Simulation summary

According to vdW-DF-cx, Cd2Re2O7 (Fd-3m) has a spin moment per Re atom of 0.00 Bohr magnetons.